Simulation summary

According to DFT (r2SCAN), an O atom (bonded to 3 In and 1 Zn; 3.04 Å from the defect) at an O vacancy holding one H (charge +1; as H on metal; the missing O was bonded to 1 In and 3 Zn; nearest metals Zn at 2.0 Å, In at 2.2 Å, Zn at 2.3 Å, In at 3.0 Å and Zn at 3.1 Å) in amorphous In-Zn mixed oxide with a molar In-to-Zn ratio of 1:1 (remark: not checked against measurements; a learned potential made the glass; includes a lasting rearrangement of the glass; without the cell's charged background, about 0.2 eV higher per unit of positive charge; with the core hole its sign may differ) has an O 1s XPS binding energy shift (initial-state approximation) referenced to the mean of all O sites in the defect-free film of 0.51 eV and an initial-state O 1s core-level binding energy shift relative to the same atom in the defect-free structure of 0.27 eV.

According to rev-vdW-DF2, CoCp2 adsorbed on Co/Si-terminated CoSi(100) precovered with 1.9 (Cp) per nm² (cell cross-section 1.56 nm^2) (remark: this method missed its lab check on clean surfaces) has an adsorbate binding energy (negative = attractive) of -1.40 eV and a change in E$_{ads}$ with respect to the pristine surface (positive = less strongly bound) of 0.01 eV.

At the RPBE//rev-vdW-DF2 level, the reaction SiH2SiH2* → 2 SiH2* on Sc/Si-terminated ScSi(010) (axes c < a < b) shows an activation energy (E$_{a}$) relative to the adsorbed reactant state of 0.78 eV.

At the DFT (r2SCAN) level, zinc diffusion by exchange with a vacancy in trigonal Ta$_{2}$N in P$\bar{3}$1m (Ta-site substitutional–vacancy pair, vacancy also on the Ta site) shows a Q$_{Bader}$(Zn), lowest-energy state of 0.23 e, a magnetic moment of the zinc atom in the minimum-energy configuration of 0 μ_B, a relaxation volume Ω$_{rel}$ of the lowest-energy state of -4.9 Å^3, a d$_{min}$(Zn-N) in the lowest-energy configuration of 2.25 Å and a d$_{min}$(Zn-Ta) in the lowest-energy configuration of 2.83 Å.